DFT results

Mn at the Σ9 (114)[1-10] symmetric tilt grain boundary in bcc Mo, substituting for Mo, 4.75 solute atoms per nm² by PBEsol (remark: the functionals differ on the solute's moment) -> Mn solute magnetic moment 0.00 μB
Mn solute at the Σ13(510)[001] symmetric tilt grain boundary of fcc Cu, substituting for Cu, 1.02 solute atoms per nm² by LDA -> Mn solute magnetic moment 3.84 μB